Calculated properties

formula	symmetry	system	theory	defect formation enthalpy ΔHf [eV]
Sr₂OPo	No. 129	neutral oxygen-site vacancy, 32-atom simulation cell, with respect to the elemental phases	r2SCAN	6.53